Simulation summary

- ZnCdSe2 (P-4m2): GGA-PBEsol elastic Debye temperature θD 220.6 K